Simulation summary

[transition-state theory on optB88-vdW//r2SCAN+rVV10 (no better than guessing on published processes)] bare Mo(110) versus AlN(0001), with NH2 on three in four of the top Al atoms and NH3 on the rest, initial uptake of MoO2Cl2 after the inhibitor aniline (100 Pa; a full layer wherever it stays), precursor at 10 Pa (remark: r2SCAN+rVV10 missed its lab check on sticking probabilities; first steps on ideal surfaces, not a film's selectivity; the limits are for a further step that takes 1 s or no time; this approach missed its lab check on selectivity; uptake on AlN is rough; uptake on Mo(110) may be too high): lower bound on log10(r_uptake on Mo(110) / r_uptake on AlN) at 250 °C = -7.6, lower bound on log10(r_uptake on Mo(110) / r_uptake on AlN) at 400 °C = -5.8, lower bound on log10(r_uptake on Mo(110) / r_uptake on AlN) at 550 °C = -4.6, maximum log10 ratio of uptake rates, Mo(110) over AlN, at 250 °C (upper bound) = 4.8, maximum log10 ratio of uptake rates, Mo(110) over AlN, at 400 °C (upper bound) = 3.9, maximum log10 ratio of uptake rates, Mo(110) over AlN, at 550 °C (upper bound) = 3.4